formula; space group; case; method; remark; result
clean W(110); -; "N atom (bonded to 2 H and N, and to W of the surface; one of 2 alike) of intact adsorbed N2H4, surface coverage 0.88 nm⁻²"; PBEsol ΔSCF on r²SCAN+rVV10 geometries; not checked against measurements; core-level N 1s binding-energy shift (relative to N bonded to 2 H and N in gaseous N2H4, after adding the adsorbate-free surface's work function) 0.15 eV
beta-Si3N4; P63/m; Sb_N, charge -2, on the N site with 3 Si at 1.73 to 1.74 Å, atom: N with 2 Si at 1.65 to 1.66 Å, 2.7 Å from the defect; r²SCAN ΔSCF; such values missed their lab check; "core-level N 1s binding-energy shift (relative to the same site in the perfect crystal) -3.33 eV; core-level N 1s binding-energy shift (relative to the mean over N's sites in the perfect crystal) -3.23 eV; initial-state part of the N 1s shift (relative to the same site in the perfect crystal) -2.79 eV; final-state (screening) part of the N 1s shift (relative to the same site in the perfect crystal) -0.54 eV"
hydroxylated monoclinic HfO2(-111), with 2.3 terminal OH and 2.3 bridging OH per nm²; -; "N atom (bonded to H and 2 C, and to Hf of the surface; donating an H bond to O) of intact adsorbed HNMe2, coverage 0.76 per nm²"; HSE06 ΔSCF on r²SCAN+rVV10 geometries; not checked against measurements; core-level N 1s binding-energy shift (relative to N bonded to H and 2 C in gaseous HNMe2) -0.22 eV
Si4O5N2-covered Si(001); -; "N atom (bonded to 2 Si at 1.63 Å with an angle of 116°; 0.0 Å from the defect's centre; 3.8 Å into the amorphous Si4O5N2 from the interface) at an N dangling bond (backed by two Si) (charge -1; 3.8 Å into the amorphous Si4O5N2 from the interface) in a stack"; r²SCAN ΔSCF on HSE06 geometries; "atoms' shifts narrowly missed their lab check; one small model of the interface"; core-level N 1s binding-energy shift (relative to the mean line inside the amorphous Si4O5N2 without the defect) -3.38 eV